[PET-MAD-S 1.6 (machine-learned potential)] FrCsTiCl6 [F-43m]: cell volume per atom = 30.2 A^3/atom
[PBEsol] tetragonal BaAuGa₃ [I4mm, No. 107]: cell volume per atom = 22.0 A^3/atom
[rVV10] monoclinic HfZrTiS₆ [Cm, No. 8], under uniaxial strain of +2.4% in the [010] direction: cell volume per atom = 22.2 A^3/atom
[r²SCAN] monoclinic Na₂Li₂SnO₄ [C2/m, No. 12], under uniaxial strain of +1.5% in the [100] direction: cell volume per atom = 11.9 A^3/atom
[LDA] In2PAs [P21/m]: cell volume per atom = 26.1 A^3/atom
[r²SCAN+SOC] orthorhombic BaSrSnS₄ [Ama2, No. 40]: cell volume per atom = 29.0 A^3/atom
[PBEsol] TiRh5 [Cmmm], +1% uniaxial strain along [001]: cell volume per atom = 13.7 A^3/atom
[HISS+SOC] orthorhombic MoRh₂ [Cmcm, No. 63]: cell volume per atom = 13.8 A^3/atom
[LDA] tetragonal LiCuAl₂Te₄ [I4̄, No. 82]: cell volume per atom = 27.0 A^3/atom
[PET-OMat-S+D3(BJ) (machine-learned potential)] rhombohedral SrZnAsI [R3̄m, No. 166]: cell volume per atom = 29.2 A^3/atom
[EAM (force field)] orthorhombic W₃Pt₆Co₂Cu [Cmmm, No. 65]: cell volume per atom = 14.7 A^3/atom
[r²SCAN] monoclinic ordered Ba₀.₅Ca₀.₅As₆ [Pm, No. 6]: cell volume per atom = 24.8 A^3/atom